DD-RSH-CAM predicts that Rh substituting for Ge in hexagonal GeO2 has a nearest-neighbour distance dNN of Rh (neighbour: O), charge 0 of 1.83 Å, a displacement of Rh from the lattice site in charge state 0 of 0.35 Å, a nearest-neighbour distance dNN of Rh (neighbour: O), charge -1 of 1.92 Å, a displacement of Rh from the lattice site in charge state -1 of 0.05 Å, a nearest-neighbour distance dNN of Rh (neighbour: O), charge -2 of 1.99 Å and a displacement of Rh from the lattice site in charge state -2 of 0.34 Å.
hybrid DFT (HSE06) gives Rh substituting for Zr in ZrO2 [Pca21] a nearest-neighbour distance dNN of Rh (neighbour: O), charge -5 of 2.03 Å and a displacement of Rh from the lattice site in charge state -5 of 1.30 Å.
DD-RSH-CAM predicts that Rh substituting for Ba in rhombohedral BaTiO3 has a nearest-neighbour distance dNN of Rh (neighbour: O), charge +3 of 1.87 Å, a displacement of Rh from the lattice site in charge state +3 of 1.03 Å, a nearest-neighbour distance dNN of Rh (neighbour: O), charge +2 of 1.87 Å, a displacement of Rh from the lattice site in charge state +2 of 1.02 Å, a nearest-neighbour distance dNN of Rh (neighbour: O), charge +1 of 1.89 Å and a displacement of Rh from the lattice site in charge state +1 of 1.00 Å.